At the r2SCAN meta-GGA level, beta-Al2TiO5 (Cmcm) (-1.2% uniaxial strain along [010]) (remark: without LO-TO splitting) shows a highest-frequency Γ mode without LO–TO splitting of 909 cm⁻¹. According to rVV10, InGa5P3As3 (P3m1) (remark: doubtful: the gap is so narrow that the bands may be crossed or inverted) has a theoretical Eg^dir of 0.119 eV.